DFT results

* S substituting for Si at the coincidence interface of tetragonal WSi2(110) with Si-terminated 3C-SiC(111), solute coverage 1 atom per 0.71 nm², 4:9 coincidence cell, 0.2° rotation, SiC strained -1.7% and -2.5%: r2SCAN (remark: not checked against measurements; an idealized interface, with no sites tried inside the SiC; includes a transfer of charge that parted faces wouldn't have) free-surface segregation energy from a substitutional site in bulk WSi2 (negative if bound) (solute on the SiC fracture surface) -3.69 eV
* Cl occupying W sites at the coincidence-lattice interface of tetragonal WSi2(110) against Ta-terminated TaN(0001) (WC structure), solute coverage 1 atom per 0.71 nm², 4:9 coincidence cell, 0.2° rotation, TaN strained 3.1% and 2.3%: r2SCAN (remark: not checked against measurements; an idealized interface, with no sites tried inside the TaN; the host has moments that may be an artifact; the conductor would break within itself first) free-surface segregation energy from a substitutional site in bulk WSi2 (negative if bound) (solute on the TaN fracture surface) -8.50 eV